Calculated properties

In2Se (Cmcm), (001) surface, 15.0 Å film / DFT-r2SCAN / work function: 4.17 eV
PdAu<sub>6</sub>Cu (P4/mmm, tetragonal), neutral vacant Au site (Vac<sub>Au</sub>) (next to 8 Au and 4 Pd), vs. pure elements, 32 atoms/cell / SevenNet-0 (machine-learned potential) / energy of formation: 0.63 eV
ScBiS<sub>3</sub> (P2<sub>1</sub>/m, monoclinic), (100) surface plane, slab thickness = 18.3 Å / DFT-PBEsol / ionization energy: 6.55 eV
GeAl<sub>2</sub>O<sub>4</sub> (Ama2, orthorhombic), Al-site Si (Si<sub>Al</sub>), sublattice concentration 1/12 / DFT-PBEsol / theoretical maximum gap around the Fermi energy: 3.159 eV / theoretical occupied-unoccupied gap: 0.671 eV
rubidium calcium chloride (R3c, rhombohedral), (11-20) surface plane, slab thickness = 11.3 Å / PBEsol+D3 / E<sub>vac</sub> − E<sub>CBM</sub>: 1.77 eV
Cu<sub>2</sub>InGaS<sub>4</sub> (I-42m, tetragonal), Cu-site Pb (Pb<sub>Cu</sub>), sublattice concentration 1/8 / DFT-PBEsol / energy of substitution: 2.02 eV
HfTiSe3Te (Pm), neutral Se vacancy (site 2 of 3), 24-atom cell / rVV10 / DOS within ~0.4 eV of E<sub>F</sub>: 0.532 states/eV per atom
tantalum digermanide (P3<sub>2</sub>12, trigonal), neutral vacant Ge site (Vac<sub>Ge</sub>), Ge-rich case, periodic cell with 27 atoms / DFT-PBEsol / energy of formation: 1.60 eV
NiAu<sub>7</sub> (Fm-3m, cubic), Au-site Ag (Ag<sub>Au</sub>) (next to 10 Au and 2 Ni), sublattice concentration 1/28 / r2SCAN+SOC (remark: doubtful) / DOS within ~0.4 eV of E<sub>F</sub>: 0.468 states/eV per atom
Zr<sub>5</sub>Sn<sub>3</sub>P (P6<sub>3</sub>/mcm, hexagonal), Sn-site Sb (Sb<sub>Sn</sub>), sublattice concentration 1/12 / BEEF-vdW (remark: doubtful: it includes the strain energy of another functional's geometry) / energy of substitution: -0.43 eV
MgRh<sub>5</sub>Zn<sub>4</sub> (P4/mmm, tetragonal), Zn-site Ga (Ga<sub>Zn</sub>) (site 2 of 2), sublattice concentration 1/16 / DFT-HSE06 (remark: doubtful: the average over energy may be far from the value at the Fermi level itself, and can even change the other way) / DOS within ~0.4 eV of E<sub>F</sub>: 0.347 states/eV per atom
ZrRh<sub>8</sub>Sb<sub>2</sub> (Immm, orthorhombic), (001) surface plane, slab thickness = 12.1 Å / HSEsol (remark: doubtful: it includes the strain energy of another functional's geometry) / surface energy: 2.15 J m-2
zirconium trisulfide (P2<sub>1</sub>/m, monoclinic), atomically thin sheet, 1-layer slab / rVV10 / energy of cleavage: 0.39 J m-2
VMo (Fd-3m, cubic), (311) surface plane, slab thickness = 11.0 Å / DFT-r2SCAN / work function: 3.72 eV
Sn<sub>7</sub>Si<sub>5</sub> (Pm, monoclinic) / DFT-PBEsol / theoretical occupied-unoccupied gap: 0.000 eV
CuGe<sub>2</sub>P<sub>3</sub> (Imm2, orthorhombic), (100) surface plane, slab thickness = 7.6 Å / SevenNet-l3i5 (machine-learned potential) / surface energy: 0.64 J m-2